SiH4 adsorbed on Br-terminated Si(100)-(2×1) with one Br per dimer atom, intact molecule, surface coverage 0.85 nm^-2; HSE06-D3//r²SCAN+rVV10 (remark: not checked against measurements); ΔE_ads (negative means binding): -0.20 eV
the reaction SiHOCH(CH2N(CH3)2)(CH3)* → SiOCH(CH2N(CH3)2)(CH3)* + H* on Ni/Si-terminated NiSi(111); optB88-vdW//rev-vdW-DF2 (remark: the same calculation in rev-vdW-DF2 missed its lab check; the surface itself rearranges; the saddle has no imaginary mode on a rigid slab); activation energy (Ea) relative to the adsorbed reactant state: 0.21 eV
AlN, silicon–carbon defect pair (Si_Al–C_N), ground-state structure at each charge state q; HSE06 (remark: not checked against measurements); defect relaxation volume in charge state +1 at EF = E_VBM: 0.5 Å^3; relaxation volume at charge +1, Fermi level at the bottom of the conduction band: 7.5 Å^3; biaxial strain coefficient of the formation energy ((001) plane, tensile strain positive) in charge state +1, Fermi energy at the valence-band maximum: 42 meV/%; strain derivative of the defect formation energy for uniaxial stress along [100] (tensile strain positive), charge state +1, EF at the VBM, minimum over defect orientations: 13 meV/%; maximum strain derivative of the defect formation energy over orientations, uniaxial tension along [100], charge state +1, Fermi level at the VBM: 19 meV/%
elementary step cyclo[C(CH2CH3)(SiCl2)CHCHCHCH]* → C5H4Et* + SiCl2* on CsCl-type RuSi(110) (Ru/Si termination); harmonic transition-state theory on optB88-vdW//rev-vdW-DF2 (remark: the same calculation in rev-vdW-DF2 missed its lab check on barriers); log₁₀ of the forward rate constant kf (s⁻¹) at 200 °C: 3.4; log₁₀ of the forward rate constant kf (s⁻¹) at 300 °C: 5.3; log₁₀ of the forward rate constant kf (s⁻¹) at 400 °C: 6.6; 300 °C reverse rate constant per site at unit coverages, log10(k/s⁻¹): 4.1
the gas-phase dissociative electron attachment e⁻ + In(allyl)3 → In(allyl)2⁻ + allyl; B2GP-PLYP-D3(BJ)//ωB97X-D3(BJ) (remark: not checked against measurements); Eth (thermochemical, 0 K): 0.02 eV
interstitially C-doped Σ3 (111)[1-10] symmetric tilt GB in bcc Mo, 1 C/(0.17 nm² GB), tension ⊥ GB, T = 0 K, fixed lateral cell, 30-site bicrystal, min. width 4.5 Å, GB–GB distance 14 Å, ε vs. clean bicrystal length, tension > 0; PBEsol; normal component of stress at 0% extension: -5.7 GPa; normal component of stress at 3% extension: 6.7 GPa; normal component of stress at 6% extension: 16.4 GPa; normal component of stress at 9% extension: 24.0 GPa; normal component of stress at 12% extension: 29.8 GPa; normal component of stress at 15% extension: 34.1 GPa
amorphous WO3, OH coverage 4.1 nm⁻² (native WOx model), reaction Ru(cymene)(chd) → C16H21Ru* + H* (by C-H scission; Ru(cymene)(chd) = (1,3-cyclohexadiene)(p-cymene)ruthenium), A = 1.46 nm², P = 10 Pa; transition-state theory on optB88-vdW//r²SCAN+rVV10 (remark: r2SCAN+rVV10 missed its lab check on sticking probabilities; a lower path may exist; an electron probably moves on adsorption; one patch of a glass that a learned potential made; the adsorbed molecule is an ion; with estimated vibrations); log k (base 10, k in s⁻¹) for the surface reaction from the adsorbed state at 250 °C: -0.8
initially adsorbate-free monoclinic HfO2(-111) after uptake of 1.5 HCl per nm², simulation cell with a 1.31 nm² cross-section parallel to the surface; r²SCAN+rVV10; HOMO level of the slab relative to vacuum: -6.93 eV; LUMO energy of the slab with respect to the vacuum level: -2.45 eV